Simulation summary

When D022 NbPd3 (biaxially strained by +2.4% in the (001) plane, cell otherwise fixed) is calculated with SCAN, the density of states within about 0.2 eV of the Fermi level is 0.462 states/eV per atom, the mean Fermi velocity is 4.590 10⁵ m/s, the energy relative to the unstrained cell is 24.69 meV/atom and the mean in-plane stress, positive in tension is 10.48 GPa.
When Cu4In2Sn (R-3m) (under 12 GPa pressure) is calculated with r2SCAN, the density of states within about 0.2 eV of the Fermi level is 0.313 states/eV per atom.
When LaY2B6 (R-3m) (+3% biaxial strain parallel to (0001)) is calculated with r2SCAN, the density of states within about 0.2 eV of the Fermi level is 0.396 states/eV per atom, the energy relative to the unstrained cell is 8.290 meV/atom and the mean in-plane stress, positive in tension is 2.659 GPa.
We ran HISS on CrGa3 (I4/mmm) (same cell size and shape as CrAl3) and found that its density of states within about 0.2 eV of the Fermi level is 0.337 states/eV per atom, its spin polarisation near the Fermi level is 7.22 % and its largest spin moment on one atom is 3.890 μB.
When TaMoW2 (Fm-3m) is calculated with HSE06, the density of states within about 0.2 eV of the Fermi level is 0.304 states/eV per atom.
We ran r2SCAN on MgZrHg (P4/nmm) and found that its density of states within about 0.2 eV of the Fermi level is 0.558 states/eV per atom.
We ran r2SCAN on Mo2As3 (C2/m) (-2% uniaxial strain parallel to [001]) and found that its density of states within about 0.2 eV of the Fermi level is 0.375 states/eV per atom, its energy relative to the unstrained cell is 3.850 meV/atom and its uniaxial stress, positive in tension is -3.527 GPa.
We ran r2SCAN-L on NbPt2 (Fd-3m) and found that its density of states within about 0.2 eV of the Fermi level is 1.278 states/eV per atom.